Task: estimate the r²SCAN+rVV10 with HSE06 band edges result for Bi2Te3 on MoTe2 (remark: unreliable, as it has next to no gap; this method failed a lab check: barrier for holes).
Answer: band offset VBM(MoTe<sub>2</sub>) − VBM(Bi<sub>2</sub>Te<sub>3</sub>) 0.498 eV

Task: estimate the r²SCAN+rVV10 with HSE06 band edges result for CdCl<sub>2</sub>/WSi<sub>2</sub>N<sub>4</sub> bilayer (remark: this method failed a lab check: barrier for holes).
Answer: band offset VBM(WSi<sub>2</sub>N<sub>4</sub>) − VBM(CdCl<sub>2</sub>) 3.29 eV

Task: estimate the r²SCAN+rVV10 with HSE06 band edges result for MoTeSe/PtTeS bilayer (remark: this method failed a lab check: barrier for holes).
Answer: band offset VBM(PtTeS) − VBM(MoTeSe) -0.565 eV

Task: estimate the r²SCAN+rVV10 with HSE06 band edges result for InOBr on In2Se3-oct (remark: this method failed a lab check: barrier for holes).
Answer: band offset VBM(In<sub>2</sub>Se<sub>3</sub>-oct) − VBM(InOBr) 1.06 eV

Task: estimate the r²SCAN+rVV10 with HSE06 band edges result for MoSe<sub>2</sub>/ZrNI bilayer (remark: this method failed a lab check: barrier for holes).
Answer: band offset VBM(ZrNI) − VBM(MoSe<sub>2</sub>) 0.226 eV

Q: What does r²SCAN+rVV10 with HSE06 band edges give for WSi2N4 on Mo0.25W0.75S2 (remark: this method failed a lab check: barrier for holes)?
A: The band offset VBM(Mo<sub>0.25</sub>W<sub>0.75</sub>S<sub>2</sub>) − VBM(WSi<sub>2</sub>N<sub>4</sub>) is -0.284 eV.

Task: estimate the r²SCAN+rVV10 with HSE06 band edges result for MgCl<sub>2</sub>/MoSi<sub>2</sub>N<sub>4</sub> bilayer (remark: this method failed a lab check: barrier for holes).
Answer: band offset VBM(MoSi<sub>2</sub>N<sub>4</sub>) − VBM(MgCl<sub>2</sub>) 3.26 eV

Task: estimate the r²SCAN+rVV10 with HSE06 band edges result for MgI2 on antimonene (remark: this method failed a lab check: barrier for holes).
Answer: band offset VBM(antimonene) − VBM(MgI<sub>2</sub>) 1.90 eV

Task: estimate the r²SCAN+rVV10 with HSE06 band edges result for CdI2 on HfSe2 (remark: this method failed a lab check: barrier for holes).
Answer: band offset VBM(HfSe<sub>2</sub>) − VBM(CdI<sub>2</sub>) 0.798 eV

Task: estimate the r²SCAN+rVV10 with HSE06 band edges result for In2Se3-tet/SbI<sub>3</sub> bilayer (remark: this method failed a lab check: barrier for holes).
Answer: band offset VBM(SbI<sub>3</sub>) − VBM(In<sub>2</sub>Se<sub>3</sub>-tet) -0.946 eV

Q: What does r²SCAN+rVV10 with HSE06 band edges give for MgCl<sub>2</sub>/Bi<sub>2</sub>Te<sub>3</sub> bilayer (remark: this method failed a lab check: barrier for holes)?
A: The band offset VBM(Bi<sub>2</sub>Te<sub>3</sub>) − VBM(MgCl<sub>2</sub>) is 3.58 eV.

Task: estimate the r²SCAN+rVV10 with HSE06 band edges result for ZrS<sub>3</sub>/WTeSe bilayer (remark: this method failed a lab check: barrier for holes).
Answer: band offset VBM(WTeSe) − VBM(ZrS<sub>3</sub>) 1.18 eV